Calculated properties

| Compound | Case | Method | Remark | Result |
|---|---|---|---|---|
| amorphous indium-zinc oxide (1:1 In:Zn) | H atom (of a hydroxyl; nearest O at 0.970 and 2.42 Å; its O has In at 2.15 Å (which has 6 O), In at 2.16 Å (5 O), In at 2.64 Å (6 O)) at interstitial H (charge +1; as a hydroxyl; nearest metals In at 2.5 Å, In at 2.6 Å, In at 2.9 Å, In at 3.2 Å and Zn at 3.2 Å) | HSE06 on r2SCAN geometries | such values missed their lab check, which had only other elements; a learned potential made the glass; includes a lasting rearrangement of the glass | nuclear quadrupole coupling constant C_Q of ²H 0.291 MHz; η$_{Q}$ 0.04 |
| Co in place of one Ir atom 3.8 Å below the Ir(100) surface | - | BEEF-vdW on rescaled rev-vdW-DF2 geometries | the same calculation in rev-vdW-DF2 missed its lab check on pure metals; the real surface reconstructs, unlike this one | ΔE$_{subst}$ with ferromagnetic Co(s) as source and Ir(s) as sink 0.19 eV |